Within rev-vdW-DF2, MoSeTe (P-3m1) (-1.2% biaxial strain in the (0001) plane) is found to have a unit-cell parameter a of 3.377 Å, a unit cell dimension c of 13.64 Å, a ρ of 7.457 g/cm³, an average nearest-neighbor distance of 2.603 Å, a shortest Se nearest-neighbour distance of 2.546 Å and a largest Se–ligand distance in the first coordination shell of 2.546 Å.